formula & space group & functional & result \\
\hline
cubic double perovskite strontium zinc tungstate & - & r2SCAN & electron density of states mass 4.8 m_e; effective density of conduction states at 300 K 2.6e+20 per cm³; distance to the next conduction band 0.36 eV; hole mass 0.82 m_e; hole density of states mass 8.9 m_e; effective density of valence states at 300 K 6.6e+20 per cm³ \\
strontium magnesium fluoride & P21/c & r2SCAN & electron density of states mass 0.55 m_e; effective density of conduction states at 300 K 1e+19 per cm³; distance to the next conduction band 1.98 eV; hole mass 16 m_e; hole density of states mass 17 m_e; effective density of valence states at 300 K 1.7e+21 per cm³ \\
Ba2LuInSe5 & Cmc21 & r2SCAN+rVV10 & electron density of states mass 0.28 m_e; effective density of conduction states at 300 K 3.7e+18 per cm³; distance to the next conduction band 0.52 eV; hole mass 1.1 m_e; hole density of states mass 1.3 m_e; effective density of valence states at 300 K 3.8e+19 per cm³ \\
AgPd(SO4)2 & P-1 & r2SCAN & electron density of states mass 13 m_e; effective density of conduction states at 300 K 1.2e+21 per cm³; distance to the next conduction band of its spin 0.12 eV; hole mass 2.6 m_e; hole density of states mass 2.5 m_e; effective density of valence states at 300 K 9.9e+19 per cm³ \\
PmLuSe3 & Cmcm & r2SCAN+rVV10 & electron density of states mass 0.61 m_e; effective density of conduction states at 300 K 1.2e+19 per cm³; distance to the next conduction band 0.74 eV; hole mass 0.59 m_e; hole density of states mass 0.71 m_e; effective density of valence states at 300 K 1.5e+19 per cm³ \\
C14H14F3NO2 & P-1 & r2SCAN+rVV10 & electron density of states mass 6.2 m_e; effective density of conduction states at 300 K 3.9e+20 per cm³; distance to the next conduction band 0.01 eV; hole mass 2.3 m_e; hole density of states mass 2.9 m_e; effective density of valence states at 300 K 1.2e+20 per cm³ \\
LiAgRuCl6 & P-31c & r2SCAN & electron density of states mass 8.2 m_e; effective density of conduction states at 300 K 5.9e+20 per cm³; distance to the next conduction band of its spin 0.02 eV; hole mass 3.3 m_e; hole density of states mass 3.3 m_e; effective density of valence states at 300 K 1.5e+20 per cm³ \\
CuCrHfS4 & Imma & r2SCAN & electron density of states mass 0.35 m_e; effective density of conduction states at 300 K 5.3e+18 per cm³; distance to the next conduction band of its spin 0.20 eV; hole mass 0.83 m_e; hole density of states mass 1.3 m_e; effective density of valence states at 300 K 3.6e+19 per cm³ \\